DFT results

formula; symmetry; case; functional; remark; direction-averaged hole mass mh (harmonic mean) [m₀]
tetragonal Na2BaSiSe4; I-42m; -; AM05; -; 1.012
RaCaScSbO6; F-43m; -; r²SCAN-L; doubtful; 1.309
orthorhombic CsNa2H3; Immm; -; BLYP+SOC; -; 1.182
monoclinic TeO3; C2/m; 2D slab, 2 layers thick; r²SCAN+D3(BJ); -; 5.273
alpha-V2O5; Pmmn; -; SOGGA; -; 3.857
monoclinic Mg2Sn3O8; C2/m; -; BLYP; doubtful; 2.252
trigonal Ba2SrZr2PbO9; P-3m1; -; mBEEF; -; 1.341
LuBiO4; P2/c; -; r²SCAN; doubtful; 1.418
tetragonal Zn2OS; I-42d; -; WC; -; 0.436
monoclinic ordered Sb2SSe0.5Te1.5; Cm; 2D slab, 2 layers thick; mTASK; -; 1.109
trigonal Li2TeCl6; P-31m; -; r²SCAN+D3(BJ); -; 1.606
tetragonal ordered Sr0.5Ca0.5TiO3; I-42m; -; mBEEF; doubtful; 1.754